SrCu5Ga7 intermetallic (Imm2, No. 44) by r2SCAN meta-GGA -> ratio of absorption cross-section to particle volume for a small sphere suspended in water at wavelengths of 400 to 700 nm 11 μm²/μm³, ratio of absorption cross-section to particle volume for a small sphere suspended in water at wavelengths of 700 to 1350 nm 3.0 μm²/μm³
Ag6TeS2 (C2/m, No. 12) by r2SCAN+rVV10 -> ratio of absorption cross-section to particle volume for a small sphere suspended in water at wavelengths of 400 to 700 nm 12 μm²/μm³, ratio of absorption cross-section to particle volume for a small sphere suspended in water at wavelengths of 700 to 1350 nm 2.2 μm²/μm³
lanthanum lutetium oxide LaLuO2 (R-3m, No. 166) by r2SCAN meta-GGA -> ratio of absorption cross-section to particle volume for a small sphere suspended in water at wavelengths of 400 to 700 nm 46 μm²/μm³, ratio of absorption cross-section to particle volume for a small sphere suspended in water at wavelengths of 700 to 1350 nm 3.2 μm²/μm³
Sc2CoInC (P4/mmm) by r2SCAN meta-GGA -> ratio of absorption cross-section to particle volume for a small sphere suspended in water at wavelengths of 400 to 700 nm 17 μm²/μm³, ratio of absorption cross-section to particle volume for a small sphere suspended in water at wavelengths of 700 to 1350 nm 5.5 μm²/μm³
Sr2Cu2Sn intermetallic (C2/c, No. 15) by r2SCAN meta-GGA -> ratio of absorption cross-section to particle volume for a small sphere suspended in water at wavelengths of 400 to 700 nm 25 μm²/μm³, ratio of absorption cross-section to particle volume for a small sphere suspended in water at wavelengths of 700 to 1350 nm 5.3 μm²/μm³
Ca5InGa2 intermetallic (I4/mcm, No. 140) by r2SCAN meta-GGA -> ratio of absorption cross-section to particle volume for a small sphere suspended in water at wavelengths of 400 to 700 nm 37 μm²/μm³, ratio of absorption cross-section to particle volume for a small sphere suspended in water at wavelengths of 700 to 1350 nm 7.3 μm²/μm³
Pd8In2Al intermetallic (Immm, No. 71) by r2SCAN meta-GGA -> ratio of absorption cross-section to particle volume for a small sphere suspended in water at wavelengths of 400 to 700 nm 22 μm²/μm³, ratio of absorption cross-section to particle volume for a small sphere suspended in water at wavelengths of 700 to 1350 nm 4.7 μm²/μm³
YScO2 (R-3m) by r2SCAN meta-GGA -> ratio of absorption cross-section to particle volume for a small sphere suspended in water at wavelengths of 400 to 700 nm 35 μm²/μm³, ratio of absorption cross-section to particle volume for a small sphere suspended in water at wavelengths of 700 to 1350 nm 6.8 μm²/μm³
Y5Ir4Pd intermetallic (P4/mmm, No. 123) by r2SCAN meta-GGA -> ratio of absorption cross-section to particle volume for a small sphere suspended in water at wavelengths of 400 to 700 nm 26 μm²/μm³, ratio of absorption cross-section to particle volume for a small sphere suspended in water at wavelengths of 700 to 1350 nm 4.4 μm²/μm³
ScTaP (Pnma) by r2SCAN meta-GGA -> ratio of absorption cross-section to particle volume for a small sphere suspended in water at wavelengths of 400 to 700 nm 14 μm²/μm³, ratio of absorption cross-section to particle volume for a small sphere suspended in water at wavelengths of 700 to 1350 nm 4.4 μm²/μm³
CaYPdAu intermetallic (F-43m, No. 216) by r2SCAN meta-GGA -> ratio of absorption cross-section to particle volume for a small sphere suspended in water at wavelengths of 400 to 700 nm 34 μm²/μm³, ratio of absorption cross-section to particle volume for a small sphere suspended in water at wavelengths of 700 to 1350 nm 8.9 μm²/μm³
scandium nickel carbide ScNiC2 (P4/nmm, No. 129) by r2SCAN meta-GGA -> ratio of absorption cross-section to particle volume for a small sphere suspended in water at wavelengths of 400 to 700 nm 14 μm²/μm³, ratio of absorption cross-section to particle volume for a small sphere suspended in water at wavelengths of 700 to 1350 nm 7.2 μm²/μm³